Computed values

monoclinic La8RuRh2Ir in P2/m / r²SCAN / 5d-projected electron count per La site in the occupied bands: 2.0 / centre of gravity of the occupied La 5d states with respect to the Fermi energy: -1.94 eV / 4f-projected electron count per La site in the occupied bands: 0.2 / centre of gravity of the occupied La 4f states with respect to the Fermi energy: -2.17 eV / 4d-projected electron count per Ru site in the occupied bands: 7.4 / centre of gravity of the occupied Ru 4d states with respect to the Fermi energy: -2.15 eV
triclinic C15H11BrN2O in P-1 / r2SCAN+rVV10 / 2p-projected electron count per C site in the occupied bands: 2.7 / band center ε_2p − E_VBM of occupied C states: -4.86 eV / 1s-projected electron count per H site in the occupied bands: 0.7 / band center ε_1s − E_VBM of occupied H states: -5.63 eV / 2p-projected electron count per O site in the occupied bands: 4.7 / band center ε_2p − E_VBM of occupied O states: -3.29 eV